Computed values

SrCu₆Al₆ (space group #71) was studied in r²SCAN, where its elastic constant (C44) equals 56.2 GPa, its elastic constant (C55) equals 72.0 GPa and its elastic constant (C66) equals 68.4 GPa.
Within r²SCAN, MgRhPtAl (space group #216) is found to have an elastic constant (C11) of 183 GPa, an elastic constant (C12) of 171 GPa and an elastic constant (C44) of 101 GPa.